SnAuAg4 (space group C2), ε_[001] = -2.4%, uniaxial by PET-MAD-S 1.6 (machine-learned potential) (remark: without LO-TO splitting) → highest Γ-point phonon frequency 160 1/cm
ordered RbAgSe0.5Te0.5 (space group P-6m2) by DFT-HSE06 → electron band mass 0.14 m_e
Sc2Te (space group P63mc) by DFT-PBEsol (remark: without LO-TO splitting) → highest Γ-point phonon frequency 239 1/cm
PdCo3Ni2 (space group P-6m2), (11-20) in-plane biaxial strain of -1% by DFT-PBEsol → magnetization M 1.1 Bohr magnetons per atom
AlBPSb (space group P3m1), (0001) in-plane biaxial strain of +2% by DFT-r2SCAN → atomic volume 20 Å^3/atom
Ge4As7N (space group R3) by DFT-r2SCAN → atomic volume 19 Å^3/atom
Au2InAsSe4 (space group P1) by DFT-r2SCAN → mh* (harmonic average over directions) 1.057 m_e, isotropic shear modulus μ (Hill approximation) 7.26 GPa, Young's modulus (Voigt–Reuss–Hill average) 19.02 GPa, polycrystalline Poisson's ratio ν (Hill average) 0.310, longitudinal sound velocity vl (polycrystalline) 2.014 km s⁻¹
ordered Ta0.25Nb0.75P (space group Cm) by PET-OMAD-S (machine-learned potential) → atomic volume 16 Å^3/atom